[r²SCAN] cubic Sc2O3 (Ia-3), Al on Sc's site next to interstitial H, charge +1, on the Sc site with 6 O at 2.12 Å (remark: such values missed their lab check, which had only other elements): initial-state Sc 2p binding-energy shift from the perfect crystal (one atom 4.0 Å from the defect's centre) = 0.18 eV